Simulation summary

CuPt5 in Cmmm | EAM (force field) | compression modulus 275 GPa
ZnPdLaGe2(100) surface in I-4m2, 6.3 Å thick film | r²SCAN+SOC (remark: doubtful: the cell's symmetry or starting geometry may have kept it from a lower structure) | surface energy per unit area 1.31 J m⁻²
MnSe (manganese selenide) in Amm2, Sb dopant on a Se site (5-fold site), 1 out of 12 | DFT (PBEsol) (remark: doubtful) | total spin moment per cell 0.069 μ_B | highest spin moment of any atom 3.597 μ_B
Cu2CdGeS3Se in Cm, (010) surface, 7.8 Å film | HSE03 | calculated band gap Eg 2.16 eV